Computed values

formula, symmetry, system, theory, remark, result
perovskite-phase SrHfO3 with 2 indium substituted for hafnium and 1 oxygen vacancy for every 8 formula units, -, "min-energy config. found, stress = 0, SG Pm, axes apc ≤ bpc ≤ cpc", PBEsol on r2SCAN+rVV10 geometries, this method missed its lab check, electronic contribution to the permittivity along a 4.29; ε^∞_bb 4.50; high-frequency relative permittivity parallel to the c axis 4.50
bixbyite indium oxide, Ia-3, "B dopant on an O site, q = +5, B relaxed off-site to a vacancy–interstitial-like geometry, no electron–phonon scattering, defect density 1e20 cm⁻³", PBEsol (partly with r2SCAN force constants) + T-matrix and Boltzmann transport, the same calculation in r2SCAN missed its lab check on dopants that give free carriers, mode-averaged phonon scattering rate at 0.5 THz due solely to defect-induced mass disorder 3.4e-05 ns⁻¹; mode-averaged phonon scattering rate at 1 THz due solely to defect-induced mass disorder 0.00052 ns⁻¹; mode-averaged phonon scattering rate at 1.5 THz due solely to defect-induced mass disorder 0.0025 ns⁻¹; mode-averaged phonon scattering rate at 2 THz due solely to defect-induced mass disorder 0.0077 ns⁻¹; mode-averaged phonon scattering rate at 3 THz due solely to defect-induced mass disorder 0.025 ns⁻¹; mode-averaged phonon scattering rate at 4 THz due solely to defect-induced mass disorder 0.030 ns⁻¹
H2* on Ir(111) with C5H5 preadsorbed at 1.2 nm⁻², -, slab area 1.61 × 10⁻¹⁴ cm² per cell, RPBE//rev-vdW-DF2, the same calculation in rev-vdW-DF2 missed its lab check on clean surfaces, E_ads (negative if bound) 0.01 eV
"oxidative attack of aqueous H2O2, together with NH3, on the Ge–Si bond of the SiGe model cluster Ge(SiH3)(OH)2-SiH3", -, "3 extra waters included explicitly, relative to the preassociated etchant at 1 M, multistep oxidation path", ωB97M-V/SMD//B3LYP-D4, this method missed its lab check, "electronic energy of the third transition state relative to the separated reactants (Ge-O forms, O-O breaks and H transfer) -23.9 kJ/mol"
amorphous In-Ga-Zn oxide (In:Ga:Zn = 3:1:1), -, "In atom (bonded to 5 O; 3.84 Å from the defect) at an O vacancy (charge +2; the missing O was bonded to 1 In, 1 Ga and 1 Zn; nearest metals In at 2.1 Å, Ga at 2.1 Å, Zn at 2.4 Å, In at 3.2 Å and Ga at 3.3 Å)", HSE06 on r2SCAN geometries, "such values missed their lab check, which had only other elements; a learned potential made the glass", indium-115 quadrupolar coupling C_Q -127 MHz
reaction Si2Cl6* → 2 SiCl3* on Si-terminated IrSi(011) (axes b < a < c) precovered with 2.5 CH2CHCH2 per nm², -, slab area 1.57 × 10⁻¹⁴ cm² per cell, harmonic transition-state theory on optB88-vdW//rev-vdW-DF2, "the same calculation in rev-vdW-DF2 missed its lab check on clean surfaces' barriers; the barrier may be too high, as the path starts above the reactants' lowest state; the barrier may be too low, as DFT didn't follow the whole path; may be too fast, as any rise to the separated fragments isn't counted", "log10(k1/s⁻¹), forward step, T = 200 °C -9.8; log10(k1/s⁻¹), forward step, T = 300 °C -5.6; log10(k1/s⁻¹), forward step, T = 400 °C -2.6; log10 of the reactive sticking coefficient at 300 °C, neglecting site blocking by the layer -16.7"
gallium nitride, -, "pair made of an O dopant on a N site and a vacant N site, total spin moment of 1 μB in the +1 charge state and 0 μB in the 0 charge state", r2SCAN + one-dimensional multiphonon theory with HSE06 coupling, "other routes probably dominate; such values missed their lab check badly, and real capture can be far faster", "hole-capture cross section of the 0 charge state at room temperature, direct multiphonon process 3.4e-21 cm²"
reaction SiH2Cl2* → SiH2Cl* + Cl* on Si-terminated PtSi(011) (axes b < a < c) precovered with 17.7 Pt per nm², -, slab area 1.58 × 10⁻¹⁴ cm² per cell, harmonic transition-state theory on r2SCAN+rVV10//rev-vdW-DF2, "the same calculation in rev-vdW-DF2 missed its lab check on clean surfaces' barriers; an adsorbed state may be short-lived; it may split as it lands; the path may rise further; only an estimate, as no saddle converged; further bonds break past the saddle", "log10(k1/s⁻¹), forward step, T = 200 °C 10.8; log10(k1/s⁻¹), forward step, T = 300 °C 11.1; log10(k1/s⁻¹), forward step, T = 400 °C 11.3"
amorphous InGaZnO4 (cooled at 3 K/ps), -, "O atom (neighbours Ga at 1.88 Å (which has 4 O), Ga at 1.92 Å (3 O), Ga at 1.96 Å (5 O); 5.45 Å from the defect) at an O vacancy holding one H (charge 0; as H on metal; the missing O was bonded to 1 In and 2 Ga; nearest metals Ga at 1.8 Å, Ga at 2.2 Å, In at 2.4 Å, In at 3.2 Å and In at 3.7 Å)", LAK on r2SCAN geometries, a learned potential made the glass; it may ionize in a larger cell; this form is never the stable one in HSE06, atomic s spin population ρs in the PAW sphere 0.010 electrons; p-orbital spin population in the atom's PAW sphere 0.058 electrons
surface reaction CH3OH* → CH3* + OH* on Ru(0001) precovered with 1.9 (Cp)/nm², -, slab area 1.59 × 10⁻¹⁴ cm² per cell, rev-vdW-DF2, not checked against measurements, "reaction energy E_rxn, non-interacting separate adsorbates -0.89 eV"
"capacitor at V = 0 (film: wurtzite Ga0.67Sc0.33N (0001), both electrodes: TaC (111) with C termination)", -, "single-domain ordered alloy film of 8 cation planes, less abundant cation in zigzag chains, atomically sharp contacts to rock-salt TaC strained to the film, first plane at the interface P points away from", r2SCAN+rVV10, not checked against measurements, DOS at the Fermi level in cation layer 7 0.0021 per eV per cation; DOS at the Fermi level in cation layer 8 0.017 per eV per cation
freestanding ZnO thin film with (0001) orientation and 7 cation layers derived from the wurtzite structure (P63mc), -, "2×2 cell, with 2 × (OH⁻ added on the positive face and H⁺ added on the negative face), doped with 1 In for Zn and 1 N for O per 36 Å² cell, dopants in the outermost cation layer at the polarization's positive face", LDA on r2SCAN+rVV10 geometries, not checked against measurements, solution energy (taking up bixbyite In2O3 and NH3 and giving off wurtzite ZnO and H2O) 1.119 eV per In
the gas-phase protolysis Cu(dmap)2 + HCOOH → Cu(HCOO)(dmap) + Hdmap, -, "Hdmap: 1-dimethylamino-2-propanol, dmap: 1-dimethylamino-2-propoxide", collision-limit rate theory on ωB97M-V//ωB97X-D3(BJ), "this method missed its lab check on rates; no saddle was found, and the real rate may be far lower", "log10 per-collision reaction probability (upper bound, 100 °C, high-pressure limit) -0.1; log10 per-collision reaction probability (upper bound, 200 °C, high-pressure limit) -0.1"
interstitial H near the interface of SiO2 on Si(111), -, "0.8 Å into the amorphous SiO2 from interface 2, bonded to 1 O at charge +1, bonded to 1 Si at charge -1", hybrid DFT (HSE06), one site in one model; a metastable level; its rebonding leaves an atom further out short of a bond; this method missed its lab check, (0/-1) charge transition level above the VBM of amorphous SiO2 4.37 eV; energy from the 0/-1 transition level up to the amorphous SiO2 CBM 3.10 eV
O vacancy with added F near the HfO2/Si(001) interface, -, "depth 6.5 Å into a-HfO2 above interface 1, the upper Si(001) face", HISS, one site in one model; shallow levels aren't counted, Fermi-level-independent charge state within the band gap of Si 1 e
polar orthorhombic (Pca21) ZrO2 with Gd on 12.5% of the cation sites and F on 6.25% of the anion sites, -, "zero pressure, single Zr28Gd4O60F4 SQS realization, uniform (no nucleation or domain walls) switching through the tetragonal phase", r2SCAN+rVV10, not checked against measurements; the tetragonal structure is distorted, "ferroelectric switching barrier 44.3 meV per formula unit; total energy change on polarization reversal with the dopant configuration frozen 20.7 meV per formula unit; spontaneous polarisation along c, taken as half the switched charge 46.8 μC/cm2"
CoSi, P213, "free-standing 1.1 nm thick (100) film, 20 atomic layers, both faces Co/Si-terminated and cut 0.87 Å above the next Co/Si layer, with 5.2 N atoms/nm² adsorbed in an ordered layer on the top face, 300 K, current along the more conductive in-plane <100> axis", PBEsol on rescaled r2SCAN geometries, not checked against measurements; functionals differ widely on its moments, ballistic conductance per unit width 3.55 G₀/nm; area-normalized ballistic conductance 0.251 ×10¹⁵ S/m²; ballistic conductance per unit area normalised by its bulk value 3.32; ratio of electrical conductivity to that of the bulk for a common constant relaxation time 2.33; majority-spin ballistic conductance fraction G_maj/(G_maj + G_min) 54 %; ballistic conductance normalised by that of the bare film for the same transport direction 0.707
"O-covered Mo(110) (0.50 ML, threefold sites, 2×1)", -, "surface Mo atom (bonded to O and 10 Mo, and to N of the adsorbate; 1.1 Å below the adsorbate-free surface's top heavy atom; one of 2 alike) beside reacted Zr(NEtMe)4 (split into C9H24N3Zr (on Mo and O) and C3H8N (on Mo)), coverage = 0.55/nm2", RPBE ΔSCF on r2SCAN+rVV10 geometries, "its lab check passed, but had no case like this; other products may be lower", BE(Mo 3d5/2) relative to the Fermi edge with single-line experimental calibration 227.96 eV; molybdenum 3d5/2 core-electron binding energy shift (ΔCEBE) from the same level in the substrate 0.07 eV
molybdenum phosphide, P-6m2, "vacancy-assisted Zr migration, Mo sublattice, paired with V_Mo, rich limits at the elemental references or the onset of spontaneous vacancy formation, other compounds not considered", optB86b-vdW on r2SCAN geometries, the same calculation in r2SCAN missed its lab check; a structure wasn't relaxed in its final electronic state; diffusion in real samples may be far faster, diffusion activation energy at the equilibrium vacancy concentration under Mo-rich conditions 6.18 eV; diffusion activation energy at the equilibrium vacancy concentration under P-rich conditions 4.81 eV
"entrance-channel complex of gas-phase protonolysis, MoO2I2 + (CH3)2NNH2 → MoO2(CH3N(CH3)NH)I + HI", -, S = 0, ωB97X-D3(BJ), -, "ΔS(298 K, 1 bar) relative to separated reactants -189.8 J/(mol K); q_Hirshfeld (first reactant fragment) -0.23 e"
Co adsorbed on free-standing monolayer 1T-HfS2, -, -, dielectric-dependent range-separated hybrid r2SCAN, -, thermodynamically stable charge state with the Fermi level at mid-gap 1 e; highest thermodynamically stable charge state 2 e; q_min (stable charge states) -1 e
hexagonal La2O3, P-3m1, "Si on La's site next to a vacancy of La, charge -1, spin 1/2, about C1 symmetry, nucleus: La with 7 O at 2.26 to 2.93 Å, 2.51 Å from the atom with the most spin", r2SCAN on HSE06 geometries, this charge is never the stable one; the isotropic part lacks core polarization, isotropic HFCC for lanthanum-139 -15.8 MHz; lanthanum-139 axial hyperfine parameter b (with A∥ = a + 2b) 2.41 MHz
N substituting for O near the a-SiO2/a-InGaZnO4 interface, -, "mixed Ga/In/Zn coordination (1/1/1), 2.5 Å inside a-InGaZnO4 from interface 1", hybrid DFT (HSE06), one site in one model; shallow levels aren't counted; includes a wider rearrangement of the stack; a more oxidized form may be more stable; its depth differs with its charge, thermodynamically stable charge state with EF at the valence band maximum of amorphous InGaZnO4 5 e; equilibrium charge state at EF = EC in a-InGaZnO4 -1 e
amorphous indium gallium zinc oxide with an atomic ratio of In:Ga:Zn = 1:2:1, -, "Zn atom (neighbours O at 1.85, 1.86 and 1.92 Å; nearest metal Ga at 3.00 Å; 3.15 Å from the defect) at interstitial H (charge +1; as a hydroxyl; nearest metals Ga at 2.5 Å, In at 2.7 Å, In at 3.0 Å, Zn at 3.0 Å and Ga at 3.1 Å)", HSE06 on r2SCAN geometries, such values missed their lab check; a learned potential made the glass, C_Q (e²qQ/h) of ⁶⁷Zn 54.6 MHz; asymmetry ηQ of the quadrupole coupling tensor 0.40
"amorphous Si2N2O with 1.7 NH2, 3.4 OH and 3.4 NH per nm²", -, "recoil ejection of H from the surface, kick along the outward normal to the H atom, which has 1 H-O bond to the surface and lies 1.06 Å below the highest atom, 1.18 nm² cell at 0 K, one trajectory after a recoil of 7.368 eV", r2SCAN molecular dynamics, a learned potential made the glass, kinetic energy of H along the surface normal at t = 1.45 fs 6.71 eV; kinetic energy of H along the surface normal at t = 3.05 fs 4.30 eV; kinetic energy of H along the surface normal at t = 5.04 fs 1.70 eV; kinetic energy of H along the surface normal at t = 9.26 fs 0.30 eV; kinetic energy of H along the surface normal at t = 21.58 fs 0.04 eV
ordered Hf0.5Zr0.5O2, Pc, "S dopant on an O site, polar orthorhombic phase, Hf and Zr in alternate (001) planes, charge -1, spin 1/2, on the O site with 1 Hf and 2 Zr at a mean 2.11 Å, about C1 symmetry, nucleus: Zr with 6 O at 2.10 to 2.38 Å and 1 S at 2.37 Å, with the most spin", r2SCAN on HSE06 geometries, "hardly checked against measurements for such a metal; the orbital term is left out, and may be large; the isotropic part lacks core polarization; in a test radical the isotropic part was over 25% off the all-electron value", axial hyperfine parameter b of ⁹¹Zr (defined by A∥ = a + 2b) 9.17 MHz
Zr, P63/mmc, dissolved Cr, optB86b-vdW on r2SCAN geometries, the same calculation in r2SCAN missed its lab check, "equilibrium activation enthalpy of interstitial diffusion, with its most stable site as the zero of energy 0.92 eV"
aqueous oxidation of the Si-P bond of Si(OH)3-PH2 (a cluster model of phosphorus-doped silicon) by peracetic acid, -, "explicit solvation by 3 extra waters, 1 molar etchant, oxidation in more than one elementary step", LC-ωPBE-D3(BJ)/SMD//B3LYP-D4, "this method missed its lab check; in ωB97M-V/SMD it lies below a neighboring minimum, so is no barrier from that side", free-energy change from the separated reactants to the third transition state at 25 °C (breaking of the Si-P bond and transfer of 4 H) -310.6 kJ/mol
"Int2 (SiF3-OSiH3 + H3PO4, Si–O cleavage, SiO2 cluster model, aq.)", -, "2 further explicit waters, etchant at 1 mol/L, associative path; at this point: adduct", B3LYP-D4/C-PCM, -, distance between the central Si and the leaving O 1.741 angstrom
a shorted capacitor of polar (Pca21) Hf0.5Zr0.5O2 (001) between Mo(110) electrodes, -, "8 cation planes thick, ordered alloy, bcc Mo strained to fit the film, abrupt single-domain model, polarization counted from cubic fluorite, with V in place of all the outermost cations and 1/2 O added for each outermost cation at its top interface, polarized away from the top interface", r2SCAN+rVV10, the same calculation in HSE06 missed its lab check; sensitive to spin, Schottky barrier for electrons ΦBn (P away from the contact) 2.19 eV; electron barrier height for polarization directed toward the interface 1.46 eV; Φp (P pointing away from the interface) 2.43 eV; Schottky barrier for holes ΦBp (P toward the contact) 3.16 eV
gaseous Ni(C2Me2)(CO)3, -, name: (2-butyne)tricarbonylnickel, G0W0@ωB97X-D3(BJ)//ωB97X-D3(BJ), not checked against measurements, "binding energy of occupied level 1, counted from the highest, with levels of like energy grouped 7.5 eV; binding energy of occupied level 2, counted from the highest, with levels of like energy grouped 7.8 eV; binding energy of occupied level 3, counted from the highest, with levels of like energy grouped 8.7 eV; binding energy of occupied level 4, counted from the highest, with levels of like energy grouped 8.8 eV; binding energy of occupied level 5, counted from the highest, with levels of like energy grouped 10.2 eV; binding energy of occupied level 6, counted from the highest, with levels of like energy grouped 10.8 eV"
3C-SiC, F-43m, "Al on Si's site next to Al on Si's site, 3C polytype, charge -1, spin 1/2, about C2v symmetry, nucleus: C with 2 Si at 1.83 Å and 2 Al at 2.01 Å, with the most spin", hybrid DFT (HSE06), -, "¹³C isotropic hyperfine parameter a_iso 27.4 MHz; dipolar part of the ¹³C hyperfine interaction, (A∥ − A_iso)/2 39.4 MHz; spin-up minus spin-down electron count in the atom's Voronoi cell 0.406 electrons; s contribution to the site's PAW-sphere spin magnetisation 0.011 electrons; p-orbital spin population in the atom's PAW sphere 0.223 electrons"